Formula	Case	Functional	Remark	Reaction enthalpy at 298 K [kJ/mol]
gas-phase reaction MoOF3 + SiH4 → Mo(O)HF2 + SiH3F	-	r2SCAN-D4//PBE0-D3(BJ)	not checked against measurements	-31.7
gas-phase reaction Al(acac)(CH3)2 → Al(CH3C(O)CHC(CH2)O)(CH3) + CH4	acac: acetylacetonate	r2SCAN+rVV10//PBE0-D3(BJ)	the same calculation in ωB97M-V missed its lab check	105.0
the gas-phase reaction TaI5 + HF → TaFI4 + HI	-	CCSD(T)//PBE0-D3(BJ)	-	-32.2
gas-phase conversion of SiH3N(CH3)2 to SiH3OCH3 via protonolysis by CH3OH with release of HN(CH3)2	-	CCSD(T)//ωB97X-D3(BJ)	-	-41.1